Formula & Space group & System & Method & Remark & Result & lab value \\
\hline
GaAlNP & Cm & (010) surface, 8.7 Å film & PBE+D3 & - & electron affinity (EA) 3.92 eV & - \\
(11-20)-oriented NbTaC surface & P3m1 & 6.2 Å film & DFT-PBEsol & - & density of states within about 0.2 eV of the Fermi energy 0.919 states/eV per atom & - \\
(110)-oriented hafnium zirconate surface & I4$_{1}$/a & 5.4 Å film & HSE06@PBE & - & calculated band gap E$_{g}$ 4.75 eV & - \\
ReMo$_{3}$S$_{8}$ & Cm & two-dimensional (2D) nanosheet, 2 layers & optB86b-vdW & - & density of states within about 0.2 eV of the Fermi energy 0.368 states/eV per atom & - \\
AgSn2 & Fm-3m & Al substituting for Sn, 1 in 16 & DFT-PBEsol & - & ΔE$_{sub}$ 0.22 eV & - \\
AlVO$_{3}$ & R-3 & - & DFT-r2SCAN & - & net spin moment 0.40 Bohr magnetons per atom & - \\
SnSi2 & Imm2 & (010) surface, 6.1 Å film, hydrogen-capped & BLYP & - & γ (relative to bulk and molecular H$_{2}$) 0.109 J m⁻² & - \\
(010)-oriented zirconium titanate surface & P2$_{1}$/m & 3.8 Å film & PBE+U & - & electron affinity (EA) 3.13 eV & - \\
(10-11)-oriented rhombohedral elemental bismuth surface & - & 11.3 Å film & DFT-PBE & - & WF 4.28 eV & Bi (A7, R-3m): work function = 4.28 eV (thermionic) \\
Al2InGaTe4 & I222 & - & DFT-PBEsol & doubtful: the cell and its end members may not have kept one structure & E$_{mix}$ (ref. In$_{3}$GaTe$_{4}$ and Al$_{3}$GaTe$_{4}$, both I-42m) -42.34 meV per atom & - \\
boron monoarsenide & P6$_{3}$/mmc & C$_{\mathrm{As}}$, 1 in 24 & rev-vdW-DF2 & - & ΔE$_{sub}$ 0.34 eV & - \\
Sr7CaIn2Bi2 & Fmm2 & - & SCAN & doubtful: it includes the strain energy of another functional's geometry & E$_{mix}$ (ref. Ca$_{4}$InBi and Sr$_{4}$InBi, both P4mm) -12.01 meV per atom & - \\